At the r2SCAN level, interstitial Pt in 4H-SiC (space group P63mc) shows a closest platinum–carbon distance, charge state +2 of 1.83 Å, a closest platinum–carbon distance, charge state +1 of 1.91 Å and a closest platinum–carbon distance, charge state 0 of 2.00 Å. At the DD-RSH-CAM level, Pt on C's site in C (space group Fd-3m) shows a closest platinum–carbon distance, charge state -1 of 1.86 Å, a distance of the Pt atom from the lattice site, charge -1 of 0.00 Å, a closest platinum–carbon distance, charge state -2 of 1.87 Å and a distance of the Pt atom from the lattice site, charge -2 of 0.12 Å.